Simulation summary

the reaction PH* → H* + P* on Al/Ru-terminated RuAl(110) by r2SCAN+rVV10//rev-vdW-DF2 (remark: the same calculation in rev-vdW-DF2 missed its lab check; the slab's lower magnetic state isn't used) → Ea from the adsorbed reactant 0.30 eV